DFT results

TASK on r²SCAN geometries predicts that InGaZnO4 (R3m) with Ge on 11.1% of the Zn sites (1.4×10²¹ cm⁻³) (crystal with Ga and Zn in separate layers, periodic array of neutral dopants, at the undoped r2SCAN lattice, site symmetry m, no spin-orbit coupling) (remark: the same calculation in HSE06 missed its lab check) has a Fermi energy E_F above the valence-band maximum (VBM) of 4.366 eV, an optical band gap widening of 1.700 eV, an optical effective mass of electrons m*_opt of 0.601 m_0 and a Drude plasma frequency of 2.50 eV.